First-principles data

Task: estimate the r2SCAN meta-GGA result for rhombohedral Sc4Te2Se (R-3m) (remark: the magnetic order is undecided).
Answer: largest atomic moment 0.31 μB, magnetisation 0.08 T, size of the spin polarisation at Fermi level 34 % and lead of parallel spins over the best other order 1 meV per magnetic atom

Q: What does r²SCAN+U give for 4H-SrMnO3 (P63/mmc)?
A: The net magnetic moment is 0.0 μB/atom.

Task: estimate the r2SCAN meta-GGA result for the monoclinic Nb2S (001) surface (C2/m).
Answer: work function 3.6 eV

Task: estimate the r2SCAN meta-GGA result for pre-perovskite PbTiO3 (I4/m).
Answer: bulk modulus 68 GPa
As measured, PbTiO3 (tetragonal perovskite, P4mm) has a bulk modulus of 82.4 GPa (298 K, Birch-Murnaghan fit with K0' fixed at 4, high-pressure X-ray diffraction).

Q: What does HSE06 hybrid DFT give for monoclinic Sc2GeTe4 (C2/m)?
A: The calculated least direct gap is 1.57 eV and the calculated band gap with spin-orbit coupling is 1.23 eV.

Task: estimate the r2SCAN meta-GGA result for perovskite CaZrS3.
Answer: electronic permittivity by r2SCAN 8.23

Q: What does r2SCAN meta-GGA give for monoclinic V8GaC4 (C2/m)?
A: The net magnetic moment is 0.0 μB/atom.

Task: estimate the r2SCAN meta-GGA result for tetragonal CuHg2AlTe4 (I-4).
Answer: bulk modulus 47 GPa

Q: What does r²SCAN+rVV10 give for the hexagonal YRh2 (10-13) surface (P6_3/mmc)?
A: The surface energy is 2.1 J/m2.

Task: estimate the HSE06+D3 result for cubic ordered In0.25Ga0.75Sb (P-43m).
Answer: calculated band gap 0.7 eV
When In0.25Ga0.75Sb (alloy, F-43m) is measured, the band gap is 0.5 eV (polycrystal, 300 K, electrical and optical).

Task: estimate the the study of a defect (r²SCAN+rVV10, against HSE06's band edges) result for a fluorine interstitial defect (F(i)) in rhombohedral BiSb3Te6 (R-3m).
Answer: defect's formation energy in mid-gap, under the growth that favours it 0.95 eV and interstitial's formation energy in mid-gap, from its element -2.38 eV

Q: What does r2SCAN meta-GGA give for a hydrogen interstitial defect (H(i)) in trigonal Ti3MoGa2 (P-3m1)?
A: The binding energy of one added H atom is -0.32 eV, the volume that one added H atom takes up is 3.1 Å³ and the change of the cell's net moment with one H atom added is 0.00 μB.